Formula; Case; Method; Remark; Interaction energy ΔE_int at 2 Å [eV]; Interaction energy ΔE_int at 2.2 Å [eV]; Interaction energy ΔE_int at 2.4 Å [eV]; Interaction energy ΔE_int at 2.6 Å [eV]; Interaction energy ΔE_int at 2.8 Å [eV]; Interaction energy ΔE_int at 3 Å [eV]
single gas-phase pair of neutral Ar and Tc atoms; ΔE = E_pair − ΣE_atom, lowest electronic state identified; scalar-relativistic ωB97M-V; not checked against measurements; 2.549; 1.376; 0.737; 0.439; 0.291; 0.197